Relaxed structures from a DFT study of the etch step (*Si)SiCl3 + *Si-Cl → *Si-*Si + SiCl4(g), where the two that stay were already bonded before the step (SiCl4 leaving, with a neighbour's Cl; once the site has reacted with 2 Cl2; Ge in place of one of the site's Si neighbours) on Si(100)-(2×1), with one Cl on each dimer atom

They can include metastable forms and reference structures, such as a clean host or a free molecule. Learned potentials proposed many of the starting structures, and made any amorphous part.

A slab (Cl8GeH16Si54), relaxed in r2SCAN+rVV10 with the first 32 atoms held:
79
Lattice="10.8715 0 0 0 10.8715 0 0 0 30" pbc="T T F"
H 0.805 0.805 6.004
H 6.24 0.804 6
H 1.913 1.913 6.004
H 7.35 1.914 6
H 3.523 3.523 6.004
H 8.958 3.522 6
H 4.63 4.63 6.004
H 10.068 4.632 6
H 0.804 6.24 6
H 6.241 6.241 6.004
H 7.348 7.348 6.004
H 1.914 7.35 6
H 3.522 8.958 6
H 8.959 8.959 6.004
H 4.632 10.068 6
H 10.066 10.066 6.004
Si 0 0 6.927
Si 5.436 0 6.927
Si 2.718 2.718 6.927
Si 8.154 2.718 6.927
Si 0 5.436 6.927
Si 5.436 5.436 6.927
Si 2.718 8.154 6.927
Si 8.154 8.154 6.927
Si 4.077 1.359 8.286
Si 9.513 1.359 8.286
Si 1.359 4.077 8.286
Si 6.795 4.077 8.286
Si 4.077 6.795 8.286
Si 9.513 6.795 8.286
Si 1.359 9.513 8.286
Si 6.795 9.513 8.286
Si 8.137 0.019 9.644
Si 5.484 2.672 9.627
Si 10.863 2.735 9.642
Si 2.687 5.465 9.636
Si 5.419 8.164 9.64
Si 10.866 8.16 9.632
Si 8.166 5.414 9.663
Si 2.739 10.858 9.665
Si 4.095 4.057 10.858
Si 1.37 1.389 10.963
Si 1.324 6.828 11.035
Si 6.764 6.784 10.959
Si 9.497 9.529 10.956
Si 6.812 1.341 11.09
Si 9.529 4.057 11.071
Si 4.097 9.496 11.073
Si 10.869 0.031 12.278
Si 2.772 2.779 12.257
Si 5.366 5.391 12.26
Si 8.116 8.162 12.273
Si 10.868 5.461 12.435
Si 2.71 8.135 12.444
Si 8.193 2.69 12.484
Si 5.463 10.831 12.484
Si 4.03 1.402 13.686
Si 6.746 4.123 13.685
Ge 1.685 4.329 13.741
Si 3.868 6.495 13.699
Si 9.416 6.832 13.701
Si 1.326 9.592 13.705
Si 9.639 1.334 13.819
Si 6.811 9.383 13.815
Si 2.242 0.536 14.935
Si 7.6 5.916 14.931
Si 5.744 7.493 14.932
Si 10.441 8.578 14.88
Si 0.652 2.379 14.964
Si 5.324 2.83 15.019
Si 8.738 10.276 15.015
Cl 6.474 1.681 16.266
Cl 4.168 4.006 16.267
Cl 0.196 7.951 16.745
Cl 2.776 0.058 16.868
Cl 0.135 2.762 16.921
Cl 8.077 5.398 16.867
Cl 5.323 8.004 16.884
Cl 8.58 10.426 17.071

A slab (Cl8GeH16Si54), relaxed in r2SCAN+rVV10 with the first 32 atoms held:
79
Lattice="10.8715 0 0 0 10.8715 0 0 0 30" pbc="T T F"
H 0.805 0.805 6.004
H 6.24 0.804 6
H 1.913 1.913 6.004
H 7.35 1.914 6
H 3.523 3.523 6.004
H 8.958 3.522 6
H 4.63 4.63 6.004
H 10.068 4.632 6
H 0.804 6.24 6
H 6.241 6.241 6.004
H 1.914 7.35 6
H 7.348 7.348 6.004
H 3.522 8.958 6
H 8.959 8.959 6.004
H 4.632 10.068 6
H 10.066 10.066 6.004
Si 0 0 6.927
Si 5.436 0 6.927
Si 2.718 2.718 6.927
Si 8.154 2.718 6.927
Si 0 5.436 6.927
Si 5.436 5.436 6.927
Si 2.718 8.154 6.927
Si 8.154 8.154 6.927
Si 4.077 1.359 8.286
Si 9.513 1.359 8.286
Si 1.359 4.077 8.286
Si 6.795 4.077 8.286
Si 4.077 6.795 8.286
Si 9.513 6.795 8.286
Si 1.359 9.513 8.286
Si 6.795 9.513 8.286
Si 5.478 2.674 9.645
Si 10.855 2.736 9.641
Si 8.148 5.424 9.648
Si 2.69 5.457 9.635
Si 0.016 8.144 9.643
Si 5.423 8.164 9.637
Si 2.736 10.87 9.641
Si 8.137 0.02 9.65
Si 4.087 4.071 10.885
Si 9.507 9.513 10.943
Si 1.355 1.372 10.953
Si 9.474 4.042 11.046
Si 6.768 6.788 10.967
Si 4.113 9.546 11.031
Si 6.809 1.343 11.112
Si 1.365 6.809 11.063
Si 2.794 2.717 12.248
Si 10.866 0.01 12.27
Si 5.387 5.388 12.276
Si 8.118 8.177 12.268
Si 10.771 5.481 12.382
Si 2.76 8.204 12.398
Si 8.159 2.709 12.52
Si 5.478 10.817 12.505
Ge 1.294 3.982 13.607
Si 4.286 6.916 13.64
Si 4.03 1.375 13.721
Si 6.727 4.165 13.75
Si 9.374 6.827 13.707
Si 1.329 9.566 13.686
Si 9.573 1.254 13.807
Si 6.81 9.336 13.838
Cl 2.562 5.739 14.72
Si 10.457 8.541 14.859
Si 2.246 0.459 14.955
Si 0.53 2.163 15.032
Si 7.534 6.015 14.972
Si 8.732 10.212 14.997
Si 5.357 2.775 15.056
Si 5.804 7.693 15.256
Cl 6.632 1.575 16.125
Cl 4.255 3.707 16.518
Cl 0.218 7.928 16.724
Cl 8.186 5.343 16.825
Cl 2.818 10.816 16.863
Cl 0.099 2.722 16.954
Cl 8.623 10.352 17.062
